Calculated properties

BaWO4 (I41/amd, #141)
functional: DFT-r2SCAN
static dielectric constant: 7
measured: BaWO4 (I41/a): static permittivity = 8.2 (ceramic, microwave frequency, sintered)

BaCdOSe (P63mc, #186), +0.75% biaxial strain in the (0001) plane
functional: DFT (LDA)
energy relative to the unstrained cell: 0.877 meV/atom
mean in-plane stress, positive in tension: 0.789 GPa